First-principles data

[HSE] ordered Zn0.25Cd0.25Hg0.5S0.75Se0.25 (Pm, No. 6): me* = 0.11 mₑ
[GGA-PBEsol] Cs2SnCl4I2 (I4/mmm, No. 139): me* = 0.38 mₑ
[HSE] NaAg11Sb4O16 (P2, No. 3): me* = 0.36 mₑ
[GGA-PBEsol] Sc2BiSbO8 (Cmmm, No. 65): me* = 0.28 mₑ
[HSE06+D3(BJ)] Te2Se (P63mc, No. 186), ultrathin sheet, 2-layer stack: me* = 0.10 mₑ
[GGA-PBEsol] MgPb2SSe2 (Imm2, No. 44): me* = 0.20 mₑ
[GGA-PBEsol] ordered K0.5Rb1.5Al2As2O (P1, No. 1): me* = 0.21 mₑ
[DFT-LDA] ordered HgSe0.75S0.25 (Pm, No. 6): me* = 0.30 mₑ
[MS-PBEl] Te2As2S (R-3m, No. 166), ultrathin sheet, 1L nanosheet: me* = 0.09 mₑ
[DFT-LDA] MgLi2SiSe2S2 (C2, No. 5): me* = 0.30 mₑ
[SCAN+rVV10] RaSrCdSb2 (Cmc21): me* = 0.11 mₑ
[GGA-PBEsol] barium zirconium oxide Ba2Zr3O8 (C2/m, No. 12): me* = 1.27 mₑ
[HSE12] Pb2TiRuO6 (Pm) (remark: doubtful: the k-mesh, or the interpolation on it, may be too coarse): me* = 0.86 mₑ
[HSE] ordered Ag2Al0.5Ga0.5BS4 (C2, No. 5): me* = 0.24 mₑ
[TM] ScZrTaO6 (P42nm): me* = 1.39 mₑ
[HSE] NaAg2AsO4 (I-42m): me* = 0.37 mₑ
[HLE17] ordered SrSe0.25Te0.75 (Cmmm, No. 65) (remark: doubtful): me* = 0.44 mₑ
[HSE] Sr2ZnPAs (Cmc21, No. 36) (remark: doubtful): me* = 0.20 mₑ
[HSE] CoI3 (C2/m), sheet, 3 layers (remark: doubtful): me* = 3.73 mₑ
[GGA-PBEsol] ordered MgZnSi0.5Ge0.5O4 (Cm, No. 8): me* = 0.33 mₑ
[HSE] KHBr2 (I4/mcm, No. 140): me* = 0.35 mₑ
[r²SCAN] ordered Al0.5Ga1.5SSe2 (P1, No. 1): me* = 0.22 mₑ
[rev-vdW-DF2] Ga2Te5 (digallium pentatelluride) (Cmc21, No. 36) (remark: doubtful: two programs disagree under rev-vdW-DF2): me* = 0.21 mₑ
[GGA-PBEsol] LaAlSiO5 (C2/c, No. 15) (remark: doubtful: two programs disagree under PBEsol): me* = 0.63 mₑ
[GGA-PBEsol] zinc mercury sulfide Zn2HgS3 (Cmc21, No. 36): me* = 0.12 mₑ
[r²SCAN+rVV10] AuCoS2 (P63/mmc): me* = 0.54 mₑ
[GGA-PBEsol] ordered Mg0.8Zn0.2S0.8Te0.1Se0.1 (Cm, No. 8): me* = 0.20 mₑ
[PBEsol+D3(BJ)] ordered Sn0.5Ge0.5SSe (Cm, No. 8), ultrathin sheet, 2-layer stack (remark: doubtful: the gap is so narrow that the bands may be inverted): me* = 0.35 mₑ
[rev-vdW-DF2] ordered In0.75Ga0.25Se0.5S0.5 (Cm, No. 8) (remark: doubtful): me* = 0.24 mₑ
[r²SCAN] ScSeS (P-1, No. 2) (remark: doubtful): me* = 0.51 mₑ
[rev-vdW-DF2] ordered WS1.5Te0.5 (P2/m, No. 10), ultrathin sheet, 2-layer stack: me* = 0.58 mₑ
[rVV10] PoHgSe2 (C2/m, No. 12), ultrathin sheet, 4-layer stack (remark: doubtful: the gap is so narrow that the bands may be inverted): me* = 0.26 mₑ